First-principles data

compound, space group, system, theory, remark, result
Sc2HfN3, P-3m1, (10-12) surface, r²SCAN, "on (10−12), with the saddle 0.05 eV below the gas", energy barrier for dissociating gaseous NH3 on the surface (r²SCAN) 0.00 eV
(100) tetragonal Ba3ZnO surface, "I4/mcm, #140", -, r²SCAN, on (100), energy barrier for dissociating gaseous NH3 on the surface (r²SCAN) 0.00 eV
(001) tetragonal Ba5Zn3O surface, "P4/nmm, #129", -, r²SCAN, "on the BaO side of (001), with the saddle 0.33 eV below the gas", energy barrier for dissociating gaseous NH3 on the surface (r²SCAN) 0.00 eV
UZr2C3, Immm, (103) surface, r²SCAN, "on (103), with the saddle 0.08 eV below the gas", energy barrier for dissociating gaseous NH3 on the surface (r²SCAN) 0.00 eV
(201) orthorhombic Sc3TaN4 surface, "Cmmm, #65", -, r²SCAN, "on (201), with the saddle 0.03 eV below the gas", energy barrier for dissociating gaseous NH3 on the surface (r²SCAN) 0.00 eV
(010) orthorhombic Nd4SnBiON surface, "Pmn2_1, #31", -, r²SCAN, "on (010), with the saddle 0.35 eV below the gas", energy barrier for dissociating gaseous NH3 on the surface (r²SCAN) 0.00 eV
(-121) triclinic La5NSe4 surface, "P-1, #2", -, r²SCAN, "on (−121), with the saddle 0.33 eV below the gas", energy barrier for dissociating gaseous NH3 on the surface (r²SCAN) 0.00 eV
(10-11) hexagonal LiCa2Si3 surface, "P6/mmm, #191", -, r²SCAN, "on (10−11), with the saddle 0.38 eV below the gas", energy barrier for dissociating gaseous NH3 on the surface (r²SCAN) 0.00 eV
Y10Ga2TeS7, Pm, (301) surface, r²SCAN, "on the second side of (301), with the saddle 0.18 eV below the gas", energy barrier for dissociating gaseous NH3 on the surface (r²SCAN) 0.00 eV
(001) tetragonal Ca2ZnN2 surface, "I4/mmm, #139", -, r²SCAN, "on (001), with the saddle 0.40 eV below the gas", energy barrier for dissociating gaseous NH3 on the surface (r²SCAN) 0.00 eV
Sr2LaIn5As6, P3m1, (11-20) surface, r²SCAN, "on (11−20), with the saddle 0.32 eV below the gas", energy barrier for dissociating gaseous NH3 on the surface (r²SCAN) 0.00 eV
(31-2) monoclinic Y5AlTe4 surface, "C2/m, #12", -, r²SCAN, "on (31−2), with the saddle 0.13 eV below the gas", energy barrier for dissociating gaseous NH3 on the surface (r²SCAN) 0.00 eV
(10-1) monoclinic Lu4GaTe3 surface, "P2/c, #13", -, r²SCAN, "on (10−1), with the saddle 0.25 eV below the gas", energy barrier for dissociating gaseous NH3 on the surface (r²SCAN) 0.00 eV
(001) monoclinic La5Se5S2 surface, "C2/m, #12", -, r²SCAN, "on the LaS side of (001), N next to La, H to S", energy barrier for dissociating gaseous NH3 on the surface (r²SCAN) 0.38 eV; DFT-r2SCAN reaction barrier for NH3 dissociation from the adsorbed molecular precursor 1.36 eV; DFT-r2SCAN transition-state energy for bond cleavage in NH3 0.38 eV; dissociative chemisorption energy of NH3 with fragments on neighbouring sites at the r²SCAN level 0.10 eV
CoB, Pnma, (210) surface, r²SCAN, "on (210), N next to B and Co, H to Co", energy barrier for dissociating gaseous NH3 on the surface (r²SCAN) 0.17 eV; DFT-r2SCAN reaction barrier for NH3 dissociation from the adsorbed molecular precursor 1.30 eV; DFT-r2SCAN transition-state energy for bond cleavage in NH3 0.17 eV
(0001) hexagonal La3Ni13B2 surface, "P6/mmm, #191", -, r²SCAN, "on the LaNi2 side of (0001), nearest to Ni", energy barrier for dissociating gaseous NH3 on the surface (r²SCAN) 0.05 eV; DFT-r2SCAN reaction barrier for NH3 dissociation from the adsorbed molecular precursor 0.72 eV; DFT-r2SCAN transition-state energy for bond cleavage in NH3 0.05 eV; dissociative chemisorption energy of NH3 with fragments on neighbouring sites at the r²SCAN level -1.44 eV